RPBE gives the (103) facet of tetragonal ThNi<sub>2</sub>Ge<sub>2</sub> in No. 139 (remark: on (103), nearest to Ni) a RPBE activation energy for H<sub>2</sub> dissociation from the gas phase of 0.48 eV, a RPBE energy of the H<sub>2</sub> dissociation transition state relative to the gas-phase molecule and clean surface of 0.48 eV and a final-state energy E<sub>FS</sub> for H<sub>2</sub> dissociation (adjacent fragments, RPBE) of 0.35 eV.
RPBE gives the (100) facet of inverse perovskite Sc<sub>3</sub>AlN a RPBE activation energy for H<sub>2</sub> dissociation from the gas phase of 0.21 eV, a RPBE energy barrier for H<sub>2</sub> dissociation from the molecularly adsorbed state of 0.35 eV, a RPBE energy of the H<sub>2</sub> dissociation transition state relative to the gas-phase molecule and clean surface of 0.21 eV, a ΔE<sub>ads</sub> of undissociated H<sub>2</sub> at the RPBE level of -0.15 eV and a final-state energy E<sub>FS</sub> for H<sub>2</sub> dissociation (adjacent fragments, RPBE) of -1.41 eV.
RPBE gives the (111) facet of cubic Cu<sub>6</sub>ZnAl in No. 225 (remark: on the Cu3Zn side of (111), nearest to Cu) a RPBE activation energy for H<sub>2</sub> dissociation from the gas phase of 0.82 eV and a RPBE energy of the H<sub>2</sub> dissociation transition state relative to the gas-phase molecule and clean surface of 0.82 eV.
RPBE predicts that the (010) facet of orthorhombic Fe<sub>3</sub>CdAlB<sub>3</sub> in No. 63 (remark: on (010), nearest to Cd) has a RPBE activation energy for H<sub>2</sub> dissociation from the gas phase of 1.72 eV, a RPBE energy of the H<sub>2</sub> dissociation transition state relative to the gas-phase molecule and clean surface of 1.72 eV and a final-state energy E<sub>FS</sub> for H<sub>2</sub> dissociation (adjacent fragments, RPBE) of 0.88 eV.
RPBE predicts that the (001) facet of tetragonal TbZrSb in No. 139 has a RPBE activation energy for H<sub>2</sub> dissociation from the gas phase of 0.65 eV, a final-state energy E<sub>FS</sub> for H<sub>2</sub> dissociation (adjacent fragments, RPBE) of -0.03 eV and a RPBE energy of the H<sub>2</sub> dissociation transition state relative to the gas-phase molecule and clean surface of 0.65 eV.
RPBE predicts that the (0001) facet of rhombohedral ScIr<sub>4</sub>In<sub>4</sub> in No. 166 (remark: on the second side of (0001), nearest to Ir) has a RPBE activation energy for H<sub>2</sub> dissociation from the gas phase of 0.45 eV, a RPBE energy of the H<sub>2</sub> dissociation transition state relative to the gas-phase molecule and clean surface of 0.45 eV and a final-state energy E<sub>FS</sub> for H<sub>2</sub> dissociation (adjacent fragments, RPBE) of -0.81 eV.
RPBE predicts that the (100) facet of monoclinic MoIrPd in No. 10 has a RPBE activation energy for H<sub>2</sub> dissociation from the gas phase of 0.32 eV, a RPBE energy of the H<sub>2</sub> dissociation transition state relative to the gas-phase molecule and clean surface of 0.32 eV and a final-state energy E<sub>FS</sub> for H<sub>2</sub> dissociation (adjacent fragments, RPBE) of -0.41 eV.
RPBE predicts that the (100) facet of monoclinic La<sub>2</sub>Ru<sub>2</sub>Al in No. 14 (remark: on (100), nearest to Ru) has a RPBE activation energy for H<sub>2</sub> dissociation from the gas phase of 0.35 eV, a RPBE energy of the H<sub>2</sub> dissociation transition state relative to the gas-phase molecule and clean surface of 0.35 eV and a final-state energy E<sub>FS</sub> for H<sub>2</sub> dissociation (adjacent fragments, RPBE) of -0.60 eV.
RPBE predicts that the (001) facet of tetragonal TaGeSb in No. 129 has a RPBE activation energy for H<sub>2</sub> dissociation from the gas phase of 1.00 eV, a RPBE energy of the H<sub>2</sub> dissociation transition state relative to the gas-phase molecule and clean surface of 1.00 eV and a final-state energy E<sub>FS</sub> for H<sub>2</sub> dissociation (adjacent fragments, RPBE) of 0.72 eV.